Calculated properties

| crystal | space group | system | method | remark | result |
|---|---|---|---|---|---|
| trigonal CoIn8 | P31m | Pb-on-In substitution (next to 9 In), 1 of 24 replaced | GGA-PBEsol | - | substitution energy 0.12 eV |
| rhombohedral Ti5Si (10-10) | R32 | t_film = 7.2 Å | HSE | - | calculated band gap 0.00 eV |
| orthorhombic Hf5Ru6Sn | Immm | - | HSE | - | energy of formation -0.97 eV per atom |
| Sr2Y2Au2SeS5 | Pm | - | PET-OMAD-S (machine-learned potential) | - | transverse speed of sound in a polycrystal 2.206 km/s; elastic Debye temperature 256.3 K |
| tetragonal In3S4 | I41/amd | Bi-on-In substitution (4-fold site), 1 of 12 replaced | r²SCAN | - | substitution energy 1.14 eV |
| orthorhombic Au4Zn3In | Pmma | Al-on-In substitution, 1 of 4 replaced | MACE-MPA-0 (machine-learned potential) | - | substitution energy -0.65 eV |
| orthorhombic Fr2AsP2 | Fmmm | neutral Fr-site vacancy (8-fold site), 30-atom simulation cell, with respect to the elemental phases | r²SCAN | - | defect formation energy 1.85 eV |
| trigonal GaAl3N3Sb | P3m1 | free-standing 2D crystal, number of layers: 2 | LDA | doubtful: the differences between the cells may be largely numerical noise or rounding | work function 4.81 eV |
| monoclinic Cd2HgZn2Te5 | Cm | - | r²SCAN | - | lattice constant a 7.807 Å; lattice constant b 4.507 Å; lattice constant c 18.70 Å |
| Mg8O2AsS5 | P1 | close pair | PBEsol+D3 | doubtful: it includes the strain energy of another functional's geometry | interaction energy of the pair (negative for attraction) -1.410 eV |
| orthorhombic potassium niobate | - | Rb-on-K substitution, 1 of 6 replaced | GGA-PBEsol | - | substitution energy 0.36 eV |
| triclinic Pd2CoNi3Sn8 | P1 | - | HSE | - | density of states within about 0.4 eV of the Fermi level 0.351 states/eV per atom; energy of mixing from PdNi2Sn4 and PdCo2Sn4 in the C2/m structure 0.507 meV/atom |
| YGe2TaO8 | I-4 | neutral O vacancy (site 1 of 2), 24-atom cell, from the pure elements | mBEEF | doubtful: it includes the strain energy of another functional's geometry | defect formation energy 3.89 eV |
| Mg2MnI6 | - | neutral Mn-site vacancy in a sheet, calculated in a cell of 36 atoms | r²SCAN | - | work function 6.42 eV |
| hexagonal ZrSe2 (zirconium diselenide) | P63mc | free-standing 2D crystal, number of layers: 3 | LDA | - | hole mass (harmonic mean over directions) 0.168 m_e |
| δ′-NbN | P63/mmc | As substituting for N, 1 in 18 | vdW-DF3-opt1 | - | density of states within about 0.4 eV of the Fermi level 0.244 states/eV per atom |
| TaNb4Mn5 | P4/mmm | - | MACE-MPA-0 (machine-learned potential) | - | volume 14.4 Å³ per atom |
| tetragonal Ag3Cu2NiSn2 | P-4m2 | Au-on-Ni substitution, 1 of 4 replaced | SevenNet-l3i5 (machine-learned potential) | - | substitution energy -0.25 eV |
| CoPd | - | (0001)-oriented film, ~8 Å slab cut parallel to {111} of the cubic parent structure, with Ru occupying the outermost Pd sites | HSE | doubtful | work function 5.05 eV |
| Sc4ZrAg5 | P4/mmm | (110) surface, 9.5 Å film | HSE | - | work function 3.66 eV |
| monoclinic Cd4HfSnO8 | P2/m | neutral Cd self-interstitial, calculated in a cell of 28 atoms | HSE | - | calculated widest gap near the Fermi level 1.761 eV; calculated gap between filled and empty levels 0.000 eV |
| orthorhombic VAlF5 (001) | Immm | t_film = 11.3 Å | GGA-PBEsol | - | net moment 0.43 μB per atom |
| Ba3Ca | C2/m | - | r²SCAN | - | density of states within about 0.4 eV of the Fermi level 1.731 states/eV per atom |
| monoclinic Ni5O8 | C2/m | - | r2SCAN+rVV10 | not the ground state | net moment 0.31 μB per atom |
| Sn5Te6 | C2/m | P substituting for Te (site 1 of 2), 1 in 18 | GGA-PBEsol | - | density of states within about 0.4 eV of the Fermi level 0.487 states/eV per atom |
| monoclinic Au2Ag7Ga2 (010) | C2/m | t_film = 8.0 Å | GGA-PBEsol | - | calculated band gap 0.00 eV |
| trigonal RbFeMo2O8 (rubidium iron molybdate) | P-3 | (10-10) slab, t_film = 14.8 Å | r²SCAN | not the ground state | electron affinity 4.88 eV |
| La2CoPt3Ge4 | C222 | Rh substituting for Pt (4-fold site), 1 in 9 | GGA-PBEsol | - | lattice constant a 6.054 Å; lattice constant b 6.066 Å; lattice constant c 10.05 Å; mean distance from the doped site to its 4 nearest neighbours 2.438 Å; change in volume per atom -0.448 % |
| hexagonal ScMnGe (10-10) | P-62m | t_film = 22.6 Å | r²SCAN | doubtful | surface energy 1.70 J/m² |
| monoclinic Pd8CuIn2 (100) | C2/m | t_film = 20.0 Å | SevenNet-l3i5 (machine-learned potential) | - | surface energy 1.25 J/m² |
| monoclinic Pd5S2 (001) | C2/c | t_film = 8.0 Å | r²SCAN | - | density of states within about 0.2 eV of the Fermi level 0.489 states/eV per atom |
| orthorhombic Sr2CeO4 (distrontium cerate) | Pbam | - | GGA-PBEsol | - | lattice constant a 6.065 Å; lattice constant b 10.26 Å; lattice constant c 3.594 Å |